DFT results

HfNb2Sn [P21/m], (010) surface, 5.4 Å film by PBEsol -> density of states within about 0.2 eV of the Fermi level 1.204 states/eV per atom
orthorhombic CuSn4 [Ccce] by r2SCAN -> formation energy 0.1 eV per atom
rhombohedral BaSrPtGe [R3m] by mBEEF -> density of states within about 0.2 eV of the Fermi level 0.631 states/eV per atom, mean Fermi velocity 3.119 10⁵ m/s
hexagonal ZrSe2 [P63/mmc], antimony-for-selenium substitution (Sb_Se) (site 2 of 2), 1 out of 24 by rVV10 -> density of states within about 0.4 eV of the Fermi level 0.433 states/eV per atom
C40 TiSi2 [P6222], (11-20) surface, 8.6 Å film by vdW-DF2 -> work function 4.0 eV; vs observed: TiSi2 (Fddd): work function = 3.95 eV
tetragonal CuInSn2 [P4/mmm] by vdW-DF3-opt1 -> density of states within about 0.2 eV of the Fermi level 0.422 states/eV per atom
cubic PdAu7 [Fm-3m] by r2SCAN -> lattice constant a 8.186 Å
monoclinic HfZr2STe5 [Cm], 2D sheet, 1 monolayer by TM (remark: doubtful: it includes the strain energy of another functional's geometry) -> formation energy -1.0 eV per atom
tetragonal Pb3SnSe3Te [P4mm], (110) slab, thickness t = 12.6 Å by r2SCAN -> calculated band gap 0.7 eV
BaAuSn, (100)-oriented slab, around 10 Å in thickness, indices relative to the ordered structure's axes by PBEsol -> work function 3.1 eV
orthorhombic MgCu2SiS4 [Pmn21], titanium-for-copper substitution (Ti_Cu), 1 out of 8 by HSE06 -> lattice constant a 7.570 Å, lattice constant b 6.554 Å, lattice constant c 6.225 Å, mean distance from the doped site to its 4 nearest neighbours 2.472 Å, change in volume per atom 1.747 %
rhombohedral Pd5Sn [R32], gold-for-palladium substitution (Au_Pd) (next to 10 Pd and 2 Sn), 1 out of 20 by r2SCAN -> lattice constant a 4.846 Å, lattice constant c 13.94 Å, mean distance from the doped site to its 12 nearest neighbours 2.830 Å, change in volume per atom 0.782 %
In6N2P3Sb [Pm], neutral N vacancy (site 1 of 2), 24-atom cell, from the pure elements by HSE06 (remark: doubtful: it includes the strain energy of another functional's geometry) -> formation energy -0.1 eV
rhombohedral Nb7Rh [R-3m], neutral rhodium-on-niobium antisite (Rh_Nb) (site 1 of 3), 32-atom simulation cell by PBEsol -> density of states within about 0.4 eV of the Fermi level 0.875 states/eV per atom
Pt2PdNi3 [C2] by EV93 -> density of states within about 0.4 eV of the Fermi level 1.328 states/eV per atom, spin polarisation near the Fermi level -56.39 %, largest spin moment on one atom 0.857 μB
rhombohedral Sc4AgZn2Al [R-3m], (10-10) slab, thickness t = 6.8 Å by N12 -> density of states within about 0.2 eV of the Fermi level 1.155 states/eV per atom
hexagonal YH3O3, (0001) slab, thickness t = 7.0 Å by HSE06 -> calculated band gap 5.5 eV
monoclinic SrAu2Sn2 [P21/m], (010) slab, thickness t = 4.6 Å by r2SCAN -> work function 3.5 eV
monoclinic Mg2ZnN2 [C2/m] by r2SCAN+D3(BJ)-ATM -> formation energy -0.6 eV per atom
tetragonal Hf4AuS8 [I-4m2], neutral vacancy on the sulfur sublattice (V_S) (4-fold site), 26-atom simulation cell by r2SCAN+rVV10 -> density of states within about 0.4 eV of the Fermi level 0.311 states/eV per atom
tetragonal NaAcPb2S4 [I4/mmm] by r2SCAN -> volume 27 Å³ per atom
monoclinic Sr2In3Bi2 [C2/m] by PBEsol -> volume 31 Å³ per atom
tetragonal SrRhCoSi2 [I-4m2], (100) slab, thickness t = 6.0 Å by BLYP (remark: doubtful) -> work function 2.9 eV
Zr3Ta2C5, (100)-oriented slab, approx. thickness: 14 Å, orientation: {211} (parent cubic basis), substitution: Cr for outermost Ta by HISS -> magnetic moment 0.1 μB per atom
rhombohedral ordered Sn0.8Ge0.2Te [R-3m] by PET-MAD-S 1.6 (machine-learned potential) -> elastic constant C44 37.89 GPa, Poisson's ratio (Hill average) 0.254, longitudinal speed of sound in a polycrystal 3.323 km/s, transverse speed of sound in a polycrystal 1.909 km/s, elastic Debye temperature 200.2 K; vs observed: Sn0.8Ge0.2Te (alloy, NaCl type, Fm-3m): Debye temperature = 130 K (powder, effective value for Sn atoms, cubic phase, p-type, Mössbauer recoilless fraction)
PdCoO2 delafossite, bismuth-for-cobalt substitution (Bi_Co), dopant: Bi, 14.3% by HSE06 -> density of states within about 0.4 eV of the Fermi level 0.132 states/eV per atom
tetragonal SrRuAgP [P4/nmm], (100) slab, thickness t = 4.0 Å by r2SCAN -> mean distance to the nearest neighbour 2.594 Å, distance between the film's outermost nuclei 2.363 Å, shortest distance between two atoms 2.240 Å
tetragonal Ba2RhPdGa [P4/nmm], (101) slab, thickness t = 8.5 Å by HSE06 -> calculated band gap 0.0 eV
Ta4N5, (100)-oriented slab, with a thickness of about 14 Å by HSE06 -> density of states within about 0.2 eV of the Fermi level 0.219 states/eV per atom
tetragonal Ti2NiAl [P4/mmm], neutral vacancy on the nickel sublattice (V_Ni), 32-atom simulation cell by BLYP -> density of states within about 0.4 eV of the Fermi level 1.112 states/eV per atom
trigonal ordered LiTaSe1.5S0.5 [P3m1], arsenic-for-selenium substitution (As_Se) (site 3 of 3), 1 out of 12 by r2SCAN+D3(BJ) -> substitution energy 1.2 eV
monoclinic Ba2SrPbSe4 [P2/m], neutral lead-on-selenium antisite (Pb_Se) (next to 3 Ba, 2 Pb and 1 Sr), 32-atom simulation cell by N12 -> calculated gap between filled and empty levels 0.000 eV